DFT results

ordered Zr0.5Hf0.5N (P4/mmm) was studied in optB88-vdW, where its DOS within ~0.2 eV of E_F equals 0.320 states/eV per atom, its mean Fermi velocity ⟨v_F⟩ equals 9.874 10⁵ m/s, its Hill shear modulus equals 149.3 GPa, its VRH Young's modulus equals 374.1 GPa, its elastic stiffness coefficient c11 equals 440.3 GPa and its elastic stiffness coefficient c12 equals 204.0 GPa.